| Crystal | Case | Theory | Remark | Result |
|---|---|---|---|---|
| isolated slab with 8 metal-atom layers built from bulk ferroelectric Pca21 HfO2 in the (101) orientation | polar axis along c, 1×2 supercell, 1 O²⁻ transferred from the negative to the positive surface per 73 Å² | LDA on r2SCAN+rVV10 geometries | not checked against measurements; the bare film is only metastable | energy change from the bare film (per pair of charges put on the faces, negative if favorable) -1.618 eV |
| substrate-free Hf0.5Zr0.5O2 film 5 cation layers thick, cut parallel to the (101) plane of the tetragonal P42/nmc crystal | alternating Hf/Zr planes, coverage of 1 O_ads (peroxo) per 45 Å² per side, indexed to a 3.6 × 3.6 × 5.2 Å cell | r2SCAN on r2SCAN+rVV10 geometries | not checked against measurements; the bare film is only metastable | energy change from the bare film (per O added as a peroxide, taking up O2, negative if favorable) -0.046 eV |
| isolated slab with 8 metal-atom layers built from bulk ferroelectric Pca21 ZrO2 in the (011) orientation | polar along c, each face carrying 3 NH3 per 38 Å² surface cell | r2SCAN+rVV10 | not checked against measurements; includes the effect of the field from its faces' net charge; the bare film is only metastable; it may have no barrier to the lower form; only metastable | energy change from the bare film (per NH3 taken up, negative if favorable) -1.096 eV |